Computed values

According to r²SCAN+rVV10, WNi4Al3 (No. 139) (uniaxial strain ∥ [001]: -1%) has an average volume per atom of 12.2 Å^3/atom.
According to r²SCAN+rVV10, Sr2CaIrS6 (No. 14) has an average volume per atom of 22.3 Å^3/atom.